Simulation summary

GGA-PBEsol gives VGeSi in I4mm (at the lattice parameters of WGeSi) an average nearest-neighbor distance of 2.608 angstrom and a V-site bond length averaged over the 10 nearest neighbours of 2.656 angstrom.

AM05 gives calcium iridium arsenide (CaIr₂As₂) in I4/mmm (at the lattice parameters of SrIr₂As₂) a density of states within about 0.2 eV of the Fermi energy of 0.412 states/eV per atom.

GGA-PBEsol gives VSbO₅ in C2/c an average electron effective mass of 1.40 m_0.

GGA-PBEsol predicts that HfAuAl in F-43m (+1% biaxial strain in the (001) plane) has a strain energy of 2.303 meV/atom and a direction-averaged in-plane stress σip (positive for tension) of 1.959 GPa.

HSE gives CaCdPH in R3̄m a theoretical band gap of 1.76 eV.

PET-MAD-S 1.6 (machine-learned potential) predicts that SrAlF6 in Fm-3m (+2.4% biaxial strain in the (001) plane) has a strain energy of 8.620 meV/atom and a direction-averaged in-plane stress σip (positive for tension) of 2.955 GPa.

GGA-PBEsol gives Ba₂Sr₂AsBiO in Imm2 a hole effective mass (harmonic mean over directions) of 0.229 m_0, an isotropic shear modulus μ (Hill approximation) of 22.03 GPa, an aggregate Young's modulus Y (VRH) of 55.54 GPa, a maximum phonon frequency at Γ (simulation cell) of 313.4 1/cm, a mixing enthalpy with respect to I4mm Sr₄AsBiO and I4mm Ba₄AsBiO of 8.866 meV/atom and a VRH Poisson's ratio of 0.261.

HSE06+BSE gives zinc vanadium oxide (ZnV₂O₆) in Amm2 a binding energy E_bind of the lowest momentum-direct exciton of 1.326 eV and a spectral position of the lowest-energy bright exciton of 2.230 eV.

HSE predicts that yttrium cobalt nickel boride (YCo₂NiB) in P4/mmm (remark: doubtful: a missing or small moment may come from starting with too little spin, or none) has a density of states within about 0.2 eV of the Fermi energy of 0.099 states/eV per atom, an isotropic shear modulus μ (Hill approximation) of 85.24 GPa, an aggregate Young's modulus Y (VRH) of 220.9 GPa, a C11 of 351.8 GPa, a C12 of 110.7 GPa and a C13 of 84.62 GPa.

DFT-LDA predicts that cesium magnesium antimonide (CsMgSb) in P4/nmm has a hole effective mass (harmonic mean over directions) of 0.471 m_0.

AM05 predicts that hafnium aluminum carbide (HfAlC₂) in P4/mmm has a volume per atom of 11.2 Å^3/atom.

PET-OMAD-S (machine-learned potential) predicts that Hf4GaC2Se in P-6m2 has a volume per atom of 15.7 Å^3/atom.

r²SCAN predicts that Hf2Ti3NbN6 in P-6m2 has a basal-plane resistivity due to electron-phonon scattering at 300 K of 79.15 μΩ-cm, a phonon-limited electrical resistivity ρc at 300 K of 33.09 μΩ-cm, an e-ph coupling constant of 0.589 and a mean free path of electrons at 300 K of 3.920 nm.

MEAM (force field) gives MoPd₄ intermetallic in R3̄m a volume per atom of 14.9 Å^3/atom.

r²SCAN gives rubidium gold fluoride (Rb₂AuF) in R3̄m an average electron effective mass of 0.46 m_0.

r2SCAN50 gives Al₅P₃Sb₂ in R3m a theoretical band gap of 2.73 eV.

DFT-LDA predicts that hafnium zirconium molybdenum germanide (HfZrMo₂Ge₂) in I4mm has an E_form of -0.59 eV atom⁻¹.

evGW@r2SCAN gives potassium cadmium thallium chloride (KCdTlCl₆) in P312 a theoretical lowest direct bandgap of 5.727 eV.

HISS predicts that TaWSi2C4 in P3m1 has a theoretical band gap of 0.00 eV.

PET-OMAD-S (machine-learned potential) predicts that As2GaN3 in P3m1 has a volume per atom of 16.3 Å^3/atom.

r²SCAN predicts that CaCuGaAl₂ intermetallic in I4mm has a density ρ of 4.092 g cm⁻³, an average nearest-neighbor distance of 2.583 angstrom, a lattice parameter a of 4.099 angstrom, a c-axis length of 10.98 angstrom and a Cu-site bond length averaged over the 5 nearest neighbours of 2.468 angstrom.

GGA-PBEsol predicts that NiAs-type MgTe in P63/mmc (+1.5% biaxial strain in the (11-20) plane) (remark: without LO-TO splitting) has a highest Γ-point phonon frequency of 298 1/cm.

r²SCAN gives Ag₅Al intermetallic in P4/mmm (under an applied pressure of 3 GPa) a volume change of -2.615 %.

HSE gives CdBe₂STe₂ in C222 a lowest ω_opt(Γ) (< 0 if imaginary) of 35.59 1/cm.

PET-OMat-S (machine-learned potential) gives VNb₂ intermetallic in P3̄m1 an E_form of 0.07 eV atom⁻¹.

GGA-PBEsol predicts that YIn5O9 in Cm has a hole effective mass (harmonic mean over directions) of 1.280 m_0 and a maximum phonon frequency at Γ (simulation cell) of 620.2 1/cm.

GW (G0W0@HSE06) predicts that luzonite-type InGa3P4 in P-43m has a theoretical lowest direct bandgap of 2.289 eV.

MEAM (force field) predicts that V5Ni in Cmmm (at 6 GPa) has a volume per atom of 12.8 Å^3/atom.

DFT-LDA gives Be₄Te₃O in P4̄3m (remark: without LO-TO splitting) a highest Γ-point phonon frequency of 576 1/cm.

B1WC gives BaSnSSe in Pmm2 a theoretical lowest direct bandgap of 1.051 eV.

SCAN gives ZnB₂O₄ in C2/c (remark: doubtful: it includes the strain energy of another functional's geometry) an E_form of -2.35 eV atom⁻¹.

GGA-PBEsol predicts that Hf3ZrC2N2 in Cmmm has an E_form of -1.50 eV atom⁻¹.